DFT results

Within r2SCAN, manganese-doped In2O3 (Ia-3) containing 9.5×10²⁰ cm⁻³ of substitutional Mn_In (3.12% of that sublattice) (periodic array of neutral dopants, site beside 6 O, at the undoped r2SCAN lattice, a competing form, moved to the site beside 6 O, site symmetry -3) (remark: not checked against measurements) is found to have a total-energy difference relative to the preferred form with 2 site symmetry of 0.29 eV, an avg. NN bond length at the Mn atom of 2.066 Å, a magnitude of the Mn off-centring from the lattice site of 0.00 Å and a M_tot per dopant of 3.93 Bohr magnetons.